DFT results

hexagonal Sm₂Bi (P6̄2m) was studied in r²SCAN, where its cell volume per atom equals 31.5 A^3/atom.